First-principles data

1. B2 rhodium aluminide, Ru at the Al position, doped with 6.25% ruthenium: DFT (r2SCAN) N(E) within ~0.4 eV of E_F 0.365 states/eV per atom, DOS spin polarization near E_F -16.88 %
2. YbOs2 in P63/mmc, Y substituting for Yb, 1 in 12: optB86b-vdW N(E) within ~0.4 eV of E_F 0.979 states/eV per atom
3. Ag2S3 in Fdd2: DFT (r2SCAN) volume per atom 23.6 Å³ per atom
4. Ni₄Co₃ in I4/mmm: vdW-DF N(E) within ~0.4 eV of E_F 1.183 states/eV per atom, DOS spin polarization near E_F -65.34 %, max. atomic spin moment m_s 1.648 μB